Calculated properties

IrMnSi (space group Pnma, #62); r2SCAN, by a search for non-collinear orders; net magnetisation with non-collinear spins allowed: 0.00 μB per formula unit
Fe4Bi2O9 (space group Pbam, #55); r2SCAN+U, by a search for non-collinear orders; net magnetisation with non-collinear spins allowed: 0.00 μB per formula unit
antiperovskite tetramanganese nitride; r2SCAN, by a search for non-collinear orders; net magnetisation with non-collinear spins allowed: 0.00 μB per formula unit